r2SCAN on HSE06 geometries gives Sc substituting for Al paired with C substituting for N (Sc_Al–C_N) in AlN (charge 0, spin 1/2, about C3v symmetry, nucleus: Al with 3 N at 1.88 to 1.90 Å and 1 C at 1.95 Å, 1.95 Å from the atom with the most spin, mean of 3 alike) (remark: the isotropic part lacks core polarization) an isotropic hyperfine parameter a for ²⁷Al of -28.5 MHz and a ²⁷Al anisotropic hyperfine constant b (A∥ = a + 2b) of 1.39 MHz. rev-vdW-DF2 gives CpH(ads) → Cp(ads) + H(ads) on Ir(100) (remark: this method missed its lab check) a reaction barrier measured from the adsorbed reactant of 0.33 eV and a transition-state level on the energy profile, with the gas-phase reactant as zero of -2.72 eV.